BaBrI [P3m1, #156] by DFT (LDA) -> VRH shear modulus G 5.21 GPa, E_VRH 13.95 GPa, elastic stiffness constant C11 32.45 GPa, elastic stiffness constant C12 13.19 GPa, elastic stiffness constant C13 11.57 GPa
Mg2PbPBr3 [P4/mmm, #123] by PET-OMAD-S (machine-learned potential) -> VRH shear modulus G 22.82 GPa, E_VRH 58.11 GPa, elastic stiffness constant C11 100.2 GPa, elastic stiffness constant C12 18.25 GPa, elastic stiffness constant C13 16.77 GPa, elastic stiffness constant C33 81.87 GPa
BaPd2PSb [P4mm, #99] by DFT-PBEsol -> VRH shear modulus G 30.62 GPa, E_VRH 78.90 GPa, elastic stiffness constant C11 140.1 GPa, elastic stiffness constant C12 35.63 GPa, elastic stiffness constant C13 40.59 GPa, elastic stiffness constant C33 71.27 GPa
PbSn [F-43m, #216] by PET-OMat-S (machine-learned potential) -> VRH shear modulus G 10.09 GPa, E_VRH 27.24 GPa, elastic stiffness constant C11 37.62 GPa, elastic stiffness constant C12 26.42 GPa, elastic stiffness constant C44 14.96 GPa
MnFe2CoNi8 [Pmm2, #25] by MEAM (force field) -> VRH shear modulus G 85.72 GPa, E_VRH 222.8 GPa
ordered Ge0.2Si0.8C [R3m, #160] by PET-OMat-S (machine-learned potential) -> VRH shear modulus G 175.1 GPa, E_VRH 406.6 GPa, elastic stiffness constant C11 457.1 GPa, elastic stiffness constant C12 94.96 GPa, elastic stiffness constant C13 47.85 GPa, elastic stiffness constant C33 503.8 GPa
Ga3P2As [Imm2, #44] by DFT-PBEsol -> VRH shear modulus G 49.82 GPa, E_VRH 123.7 GPa, ν_VRH 0.241, theoretical Vickers hardness (H_v, empirical model) 7.523 GPa, v_L (polycrystal) 5.646 km s⁻¹
ordered PbS0.5Se0.5 [P2_1/m, #11] by MACE-MPA-0 (machine-learned potential) -> VRH shear modulus G 22.84 GPa, E_VRH 58.82 GPa
PtSe [Fm-3m, #225], at the lattice parameters of PdSe by PET-OMAD-S (machine-learned potential) -> VRH shear modulus G 29.76 GPa, E_VRH 83.79 GPa, elastic stiffness constant C11 292.7 GPa, elastic stiffness constant C12 80.56 GPa, elastic stiffness constant C44 7.81 GPa, ν_VRH 0.408
TaMoGe2Si2 [Amm2, #38] by MACE-MPA-0 (machine-learned potential) -> VRH shear modulus G 130.2 GPa, E_VRH 315.3 GPa
RuCu3 [Pmmm] by PET-OMat-S (machine-learned potential) -> VRH shear modulus G 53.89 GPa, E_VRH 145.9 GPa, ν_VRH 0.353, v_L (polycrystal) 4.953 km s⁻¹, shear sound speed (polycrystalline) 2.358 km s⁻¹, Debye characteristic temperature from elastic data 340.3 K
InN [F-43m] by DFT-PBEsol -> VRH shear modulus G 52.86 GPa, E_VRH 140.4 GPa, elastic stiffness constant C11 173.2 GPa, elastic stiffness constant C12 117.3 GPa, elastic stiffness constant C44 80.87 GPa, ν_VRH 0.328
Al6PAs3Sb2 [Pmm2, #25] by DFT (LDA) -> VRH shear modulus G 36.70 GPa, E_VRH 93.70 GPa, ν_VRH 0.277, theoretical Vickers hardness (H_v, empirical model) 5.542 GPa, v_L (polycrystal) 5.586 km s⁻¹
PbAs2O6 [P-31m, #162], at the lattice parameters of HgAs2O6 by vdW-DF -> VRH shear modulus G 60.97 GPa, E_VRH 160.0 GPa, elastic stiffness constant C11 285.2 GPa, elastic stiffness constant C12 126.4 GPa, elastic stiffness constant C13 96.42 GPa
NiBi2SnO6 [R3, #146] by MACE-MPA-0 (machine-learned potential) -> VRH shear modulus G 48.01 GPa, E_VRH 124.7 GPa, elastic stiffness constant C11 199.2 GPa, elastic stiffness constant C12 113.6 GPa, elastic stiffness constant C13 51.11 GPa, elastic stiffness constant C33 138.0 GPa
Cd2Hg2SeTe3 [Pm, #6] by SevenNet-0 (machine-learned potential) -> VRH shear modulus G 9.56 GPa, E_VRH 26.34 GPa